## ZrHf5N5 (C2/m, No. 12)
r²SCAN results
bulk modulus: 247 GPa